First-principles data

HfTi2C2 in P63/mmc, #194 was studied in WC, where its average DOS within approximately ±0.2 eV of the Fermi level equals 0.416 states/eV per atom.
NiAl7 in I4/mmm, #139 was studied in PBEsol (remark: doubtful), where its average DOS within approximately ±0.2 eV of the Fermi level equals 0.323 states/eV per atom.
CoNiSi in P63/mmc was studied in LDA (remark: doubtful: the average over energy may be far from the value at the Fermi level itself, and can even change the other way), where its average DOS within approximately ±0.2 eV of the Fermi level equals 0.722 states/eV per atom.
Within AM05, PdS in P63/mmc, #194 is found to have an average DOS within approximately ±0.2 eV of the Fermi level of 0.517 states/eV per atom.
Within MGGAC, Co6N in P-31m, #162 (ISPIN = 1) is found to have an average DOS within approximately ±0.2 eV of the Fermi level of 2.129 states/eV per atom.
Within PBEsol, Ti6ZnGa in Pm-3, #200 (+4.5% (001) biaxial strain) is found to have an average DOS within approximately ±0.2 eV of the Fermi level of 1.058 states/eV per atom, an E(ε) − E(0) of 45.15 meV per atom and an avg. in-plane stress (+ = tension) of 10.16 GPa.
Within vdW-DF3-opt1, TlGaSTe in P3m1, #156 (+2% (0001) biaxial strain) is found to have an average DOS within approximately ±0.2 eV of the Fermi level of 0.123 states/eV per atom, an E(ε) − E(0) of 3.762 meV per atom and an avg. in-plane stress (+ = tension) of 1.151 GPa.
Within rMS-RPBEl, RuIrNi3Al5 in P4mm, #99 (+3% (001) biaxial strain) is found to have an average DOS within approximately ±0.2 eV of the Fermi level of 0.306 states/eV per atom.
Within LDA, HfPtSe2Te2 in C2/m, #12 is found to have an average DOS within approximately ±0.2 eV of the Fermi level of 0.308 states/eV per atom.
Mn5Ga in Cmmm (+1% biaxial strain in the (001) plane) was studied in PBEsol, where its average DOS within approximately ±0.2 eV of the Fermi level equals 0.992 states/eV per atom, its spin polarization near the Fermi level equals 35.05 %, its max. atomic spin moment ms equals 2.683 μB, its E(ε) − E(0) equals 2.564 meV per atom and its avg. in-plane stress (+ = tension) equals 3.566 GPa.
Within r²SCAN, Cu3Au-type TiIr3 (external pressure of 4 GPa) is found to have an average DOS within approximately ±0.2 eV of the Fermi level of 0.644 states/eV per atom and a Fermi velocity averaged over the Fermi surface of 4.967 10⁵ m/s.
BaAlBr6 in Fm-3m, #225 (external pressure of 6 GPa) was studied in r²SCAN, where its average DOS within approximately ±0.2 eV of the Fermi level equals 0.976 states/eV per atom.